First-principles data

r2SCAN gives Rb5IrO6 (C2/m) an on-site magnetic moment m_Ir of 0.78 μ_B.
r2SCAN gives NiRh₆Cu (C2/m) an on-site magnetic moment m_Ni of 0.93 μ_B and an on-site magnetic moment m_Cu of 0.05 μ_B.
r2SCAN predicts that V3Co2Rh3 (Immm) has an on-site magnetic moment m_Co of -1.45 μ_B.
r2SCAN predicts that Ti₂FeIr (Fm-3m) has an on-site magnetic moment m_Ti of -0.42 μ_B, an on-site magnetic moment m_Fe of 1.97 μ_B and an on-site magnetic moment m_Ir of 0.19 μ_B.